PBEsol on r2SCAN geometries predicts that In_C in tantalum hemicarbide [No. 164] (chemical potentials bounded by the elemental phases or spontaneous vacancy formation, competing compounds not considered) (remark: not checked against measurements) has an In impurity formation energy in the Ta-rich limit, referenced to bulk In of 7.50 eV and an In impurity formation energy in the C-rich limit, referenced to bulk In of 9.50 eV. r2SCAN+rVV10 gives a 6-atom Nb cluster on monolayer MoTe2 (unreacted with the surface) (remark: this method missed its lab check; the flat form isn't level) an energy of the heaped or upright form relative to the flat-lying form of -2.14 eV. one-shot HSE06 on r2SCAN+rVV10 orbitals and geometries gives a Pca2_1 Hf₀.₅Zr₀.₅O₂ (001) slab in vacuum (6 cation layers) (polar c axis, alternate Hf and Zr layers, 1 × 2 in-plane cell, OH⁻/H⁺ passivation (2 of each, OH⁻ on the positive face, H⁺ on the negative face), 1 Be-for-Hf substitution and 1 O vacancy per 53 Å² cell, dopants in the outermost cation plane at the negative face) (remark: not checked against measurements; includes a lasting rearrangement of the host) a solution energy per Be, taking up wurtzite BeO and giving off monoclinic HfO₂ of -0.128 eV per Be. harmonic transition-state theory on optB88-vdW//rev-vdW-DF2 gives the reaction Al(N(CH3)2)(Cp)* → Al(Cp)* + N(CH3)2* on Al/Cu-terminated θ-CuAl2(101) (remark: the same calculation in rev-vdW-DF2 missed its lab check on barriers) a log10 k_fwd (s⁻¹) at 200 °C of 8.6, a log10 k_fwd (s⁻¹) at 300 °C of 9.4, a log10 k_fwd (s⁻¹) at 400 °C of 10.0 and a log10 of the reverse rate constant in s⁻¹ at 300 °C, per site at unit coverages of 10.1. transition-state theory on r2SCAN+rVV10 predicts that the reaction Mg-O + HF → Mg-F + H-O of one molecule with one Mg-O bond in a-MgAl₂O₄ (one scissile bond of 2.01 Å picked for a low-energy TS, attacked Mg centre bearing 5 O, departing O bearing 2 Al and 1 Mg at 98° and 151° to the scissile bond) (remark: not checked against measurements; a learned potential made the glass; other bonds change too; may be several orders of magnitude too high; the search is unsure in glasses with a metal; includes the molecule's move from another atom, where it may react more easily; the attacked bond doesn't fully break; no tunnelling or back reaction) has a log10 of the rate constant in s⁻¹ from the pre-reaction complex at 25 °C of 10.5. rev-vdW-DF2 predicts that CH3CH(CH3)NH adsorbed on Al/Cu-terminated η2-CuAl(001) (axes b < c < a) (remark: this method missed its lab check) has an energy of formation from CH₄(g), NH₃(g) and H₂(g) of 0.62 eV. r2SCAN gives B on Si's site next to Sb on Si's site in zinc-blende SiGe [F-43m] (an ordered alloy, charge 0, Cs symmetry, local vibrational mode: the 2nd highest of 3) a harmonic vibrational frequency of 546 cm⁻¹, a harmonic wavenumber for a supercell of 64 lattice sites with single-k-point sampling of 560 cm⁻¹ and a harmonic local-mode frequency with boron-10 substituted for the defect's boron-11 atom of 571 cm⁻¹. r2SCAN-D4//ωB97X-D3(BJ) gives the protonolysis reaction Ru(NH₂)₂F₃(g) + NH₃(g) → Ru(NH₂)₃F₂(g) + HF(g) (remark: the same calculation in ωB97M-V missed its lab check on transition metals' reaction enthalpies) a 298 K reaction enthalpy of 7.1 kJ/mol. rev-vdW-DF2 gives the splitting of adsorbed NbCl₅ into adsorbed NbCl₄ and one chlorine adatom on Si-terminated NbSi₂(101̄2) with silicon predeposited at an areal density of 13.7 atoms/nm² (slab area 1.53 × 10⁻¹⁴ cm² per cell) (remark: this method missed its lab check on clean surfaces' barriers; the layer has a lower arrangement that the search missed; the surface itself rearranges) a saddle-point energy with respect to the gaseous reactant of -1.40 eV and a transition-state destabilisation relative to the clean surface, both energies referenced to the gas (positive = less stable) of 0.81 eV. HSE06+D3(BJ) gives an O vacancy near the interface of an amorphous Al₂O₃ layer on a WSe₂ monolayer (interface 2, depth 4.3 Å into a-Al₂O₃, 3 aluminum neighbors) (remark: one site in one model; a metastable level; this method missed its lab check) a defect level (+1/0) above the valence band edge of monolayer WSe₂ of 1.27 eV, a (+1/0) thermodynamic charge transition level referenced to the conduction-band minimum of monolayer WSe₂, positive downward of 0.48 eV, an E(+1/0) − E_V, with E_V of amorphous Al₂O₃ of 3.55 eV and a CTL (+1/0) depth below the a-Al₂O₃ CBM of 1.89 eV. HSE06-D3(BJ)//r2SCAN+rVV10 gives a neutral As atom on Si's site in clean Si(001)-2×1, strained by +1.5% in its plane (simulation box cross-sectional area: 2.44 nm2) (remark: a carrier lies partly on the slab's underside; its electronic state is in doubt; its k-points omit Γ, so the gap may be too wide; the reference's carrier lies at the surface, so it depends on that one's depth) a calculated gap of the thin slab with its surface states (with As in the third atomic layer (under a dimer row)) of 0.31 eV, a highest occupied level of the slab (with As in the third atomic layer (under a dimer row), relative to vacuum) of -4.96 eV, a lowest unoccupied level of the slab (with As in the third atomic layer (under a dimer row), relative to vacuum) of -4.65 eV, a calculated gap of the thin slab with its surface states (with As in the fourth atomic layer (under a dimer row)) of 0.28 eV, a highest occupied level of the slab (with As in the fourth atomic layer (under a dimer row), relative to vacuum) of -4.94 eV and a lowest unoccupied level of the slab (with As in the fourth atomic layer (under a dimer row), relative to vacuum) of -4.66 eV. ωB97M-V without VV10//ωB97X-D3(BJ) gives gaseous Nb(iPr)Cl4 (name: tetrachloro(isopropyl)niobium) a magnitude of the dipole moment of 2.58 D. r2SCAN predicts that an O atom (bonded to 4 Zn at 1.92 to 2.04 Å) (the lower in coupling of 2 such) in amorphous indium zinc oxide with an atomic In:Zn ratio of 1:5 (sample 3, generated by quenching, no defect introduced) (remark: such values missed their lab check; a learned potential made the glass) has a C_Q (e²qQ/h) of ¹⁷O of -2.16 MHz and an EFG asymmetry parameter η of 0.27. binary-encounter-Bethe (BEB) theory on G0W0 levels//ωB97X-D3(BJ) gives gaseous BCl2(StBu) (name: (tert-butanethiolato)dichloroborane) (remark: not checked against measurements) a total electron-impact ionization cross section at 10 eV of 0.0295 Å², a total electron-impact ionization cross section at 12 eV of 0.590 Å², a total electron-impact ionization cross section at 15 eV of 3.12 Å², a total electron-impact ionization cross section at 20 eV of 8.75 Å², a total electron-impact ionization cross section at 30 eV of 16.6 Å² and a total electron-impact ionization cross section at 50 eV of 22.7 Å². rev-vdW-DF2 with HSE06 band edges predicts that K_Al in Al₇BN₈ [No. 8] (at the 4b lattice site of an ordered alloy, with 4 nitrogen neighbours averaging 1.90 Å from the site, atoms exchanged with the pure elemental phases) (remark: a lower state may be missing; not converged with the cell's size; not checked against measurements) has a defect formation energy with E_F halfway between the VBM and CBM of 7.04 eV and a defect charge state q (E_F at midgap) of -2 e. HSE06 on r2SCAN geometries gives an H atom (of a hydroxyl; nearest O at 0.964 and 2.30 Å; its O has Ga at 1.97 Å (which has 5 O), Ga at 2.09 Å (5 O), Ga at 2.25 Å (5 O)) at interstitial H (charge -1; as a hydroxyl; nearest metals Ga at 2.6 Å, Ga at 2.6 Å, Ga at 2.8 Å, Ga at 2.8 Å and In at 3.0 Å) in amorphous In-Ga oxide (In:Ga = 1:5) (remark: such values missed their lab check, which had only other elements; a learned potential made the glass; the structure isn't a minimum in HSE06; metals trap two of the electrons, and in HSE06 such forms are almost never as stable as charge +1; includes a lasting rearrangement of the glass) a ²H quadrupolar coupling constant (C_Q) of 0.300 MHz and an EFG asymmetry parameter η of 0.03. PBEsol predicts that the band of the umbrella of CH3 bonded to N (one mode per cell) at the reacting site after the step NMe2* → MeN=CH2* + H* (earlier: NMe2 is adsorbed alone) on clean Ru(0001) surface (computational cell 1.0 nm² in area) (remark: not checked against measurements; the product may have lower forms) has a per-cell infrared absorption intensity for light polarized normal to the surface of 0.1 km/mol. LAK on r2SCAN geometries gives an O atom (bonded to 4 In; 3.50 Å from the defect) at an O vacancy (charge +2; the missing O was bonded to 3 In and 1 Zn; nearest metals In at 2.0 Å, Zn at 2.2 Å, In at 2.2 Å, In at 2.9 Å and Zn at 3.1 Å) in amorphous 10:1:1 indium-gallium-zinc oxide (remark: such values missed their lab check; a learned potential made the glass; includes a lasting rearrangement of the glass) a C_Q (e²qQ/h) of ¹⁷O of 1.88 MHz. LDA on r2SCAN+rVV10 geometries gives a polar tetragonal (P4mm) PbZr₀.₅Ti₀.₅O₃(001) slab between the (001) faces of two short-circuited chromium electrodes (16 cation planes thick, ending in (Zr,Ti)O2 below and PbO above, ordered alloy, bcc Cr strained to fit the film, abrupt single-domain model) (remark: not checked against measurements; an energy is sensitive to spin) a net energy change on reversing the polarization from down to up of 0.45 J m⁻². HSE06 predicts that Bi on Mg's site in MgZnSe2 [P-4m2] (an ordered alloy) has a nearest-neighbour Bi–Se distance, charge state -1 of 2.79 Å and a Bi displacement from the ideal lattice site, charge state -1 of 0.86 Å. DD-r2SCAN gives Se on O's site in bixbyite In2O3 [Ia-3] (net spin 0 μB at charge +6 and 1 μB at charge +5) (remark: it has rearranged away from the named sites; one charge is never the lowest (negative U); an unsure charge correction; one vibration describes it poorly; such values missed their lab check) a Huang–Rhys factor on the q = +6 potential energy surface, starting from the q = +5 structure of 46, a ħΩ (charge +6, +6/+5 configuration coordinate) of 56 meV and a ħΩ (charge +5, +6/+5 configuration coordinate) of 31 meV. r2SCAN predicts that the (Ca_Ga + P_N) complex in alpha-gallium nitride (net spin moment: 1 μB for charge +2, 0 μB for charge +1, metastable defect configuration for charge +2) (remark: it has rearranged away from the named sites; one charge is never the lowest (negative U); one charge would lose its carrier to a band; such values missed their lab check) has a ħΩ (charge +2, +2/+1 configuration coordinate) of 25 meV, a Franck–Condon relaxation energy in charge state +1 after a vertical transition from charge state +2 of 0.60 eV, a Huang–Rhys factor on the q = +1 potential energy surface, starting from the q = +2 structure of 16, a ħΩ (charge +1, +2/+1 configuration coordinate) of 32 meV and a FWHM at 0 K of the luminescence from electron capture by a centre of charge +2 of 0.42 eV. ωB97M-V/C-PCM//B3LYP-D4 gives HF₂⁻ attack on an Al(OH)₂(H₂O)-NHAl(OH)₂(H₂O) cluster representing AlN with Al–N bond rupture in aqueous medium (microsolvated by 3 extra waters, 1 mol/L etchant, metal binds the entering ligand first) (remark: this method missed its lab check; the metal has fewer neighbors than in many solids, so may react far more easily than its film; the metal may hold too few waters; ωB97M-V's barriers on metals are below measured ones; forms with a further bridge, which can be much lower, were left out) a largest free energy barrier at 25 °C measured from the reactants or any preceding minimum of 33.3 kJ/mol and a lg(k/s⁻¹) per bond from Eyring theory at 25 °C and c(etchant) = 1 mol/L of 7.0. PBEsol predicts that diffusion of interstitial nitrogen in theta-alumina (path: the lowest for long-range travel along one line, charge -1) (remark: not checked against measurements) has an E_m of 0.91 eV, an activation volume for migration (positive when the barrier increases with pressure) of -1.8 Å^3, a strain derivative of the migration barrier for biaxial strain in the (001) plane (tensile positive) of 80 meV/% and a dE_m/dε (uniaxial stress ∥ [100], tensile ε > 0) of 57 meV/%. PBEsol on rescaled r2SCAN geometries predicts that diffusion of interstitial sulfur in dimolybdenum carbide [No. 60] (host C pushed off its site and replaced by S in the relaxed initial state) (remark: not checked against measurements; the lowest interstitial has a host atom off its site, which may take a high barrier to reach; in the undisturbed crystal it would dissolve less, bind to vacancies more strongly and perhaps move faster; reaching this path from the most stable site may cost more) has a classical (010) in-plane migration barrier (no ZPE) of 2.52 eV and an activation energy for migration in the (010) plane including r2SCAN zero-point energy of 2.50 eV. RPBE on r2SCAN geometries gives vacancy-mediated migration of osmium in titanium trialuminide [No. 139] (Os substituting for Al together with an Al vacancy as the initial state, whose lowest-energy solute-vacancy complex places Os on an Ti site) (remark: not checked against measurements; the host rearranges differently round the pair and the lone vacancy) a vacancy–solute binding energy, positive for attraction of 0.54 eV. rev-vdW-DF2 predicts that CF2 adsorbed on Co(0001), with a full layer of H in fcc hollows (coverage 1.19 per nm², intact) (remark: not checked against measurements; at best metastable, as a reacted form is lower in r2SCAN+rVV10) has an adsorption energy (negative if bound) of -1.39 eV. PBEsol on HSE06 geometries predicts that F on O's site next to Ga on Mg's site in MgO [Fm-3m] (charge +1, spin 1/2, about C4v symmetry, nucleus: Ga with 5 O at 1.94 to 2.15 Å, part of the defect and with the most spin) (remark: this charge is never the stable one; the isotropic part lacks core polarization) has a ⁶⁹Ga isotropic hyperfine coupling of 5540 MHz and a Ga-69 dipolar hyperfine constant A_dip (A∥ = A_iso + 2A_dip) of 34.5 MHz. HSE06 on r2SCAN geometries predicts that an O atom (bonded to 2 In, 1 Ga and 1 Zn; to 2 In and 1 Ga without the defect; 3.59 Å from the defect) at an O vacancy holding two H (charge +2; as one H on metal and a hydroxyl; the missing O was bonded to 2 Ga and 1 Zn; nearest metals Ga at 1.7 Å, Zn at 2.1 Å, Ga at 2.9 Å, Ga at 3.1 Å and Zn at 3.3 Å) in amorphous In-Ga-Zn oxide (In:Ga:Zn = 1:2:1) (remark: such values missed their lab check; a learned potential made the glass; includes a lasting rearrangement of the glass) has a C_Q (e²qQ/h) of ¹⁷O of 2.59 MHz. r2SCAN predicts that an O atom (bonded to 3 In and 1 Zn; 3.99 Å from the defect) at interstitial H (charge -1; as H on metal; nearest metals In at 1.9 Å, In at 2.0 Å, In at 2.2 Å, In at 3.0 Å and Zn at 3.3 Å) in amorphous indium zinc oxide with an atomic In:Zn ratio of 2:1 (remark: such values missed their lab check; a learned potential made the glass; usually not the lowest form at this charge; includes a lasting rearrangement of the glass) has a C_Q (e²qQ/h) of ¹⁷O of -3.38 MHz and an EFG asymmetry parameter η of 0.67. rev-vdW-DF2 gives the reaction ScCp3* → Sc(cyclo[CCHCHCHCH])Cp2* + H* on Sc/Si-terminated ScSi(010) (axes c < a < b) (remark: this method missed its lab check; an adsorbate's ring lies on the surface, and has nearly left its metal) an activation energy from the adsorbed reactant of 0.40 eV. LAK on r2SCAN geometries gives an O atom (bonded to 4 In; 3.14 Å from the defect) at interstitial H (charge -1; as a hydroxyl; nearest metals In at 2.6 Å, Zn at 2.8 Å, In at 2.8 Å, In at 2.9 Å and In at 3.0 Å) in amorphous In-Ga-Zn oxide (In:Ga:Zn = 3:1:1) (remark: such values missed their lab check; a learned potential made the glass; it may ionize in a larger cell; metals trap two of the electrons, and in HSE06 such forms are almost never as stable as charge +1; includes a lasting rearrangement of the glass) a C_Q (e²qQ/h) of ¹⁷O of 2.13 MHz.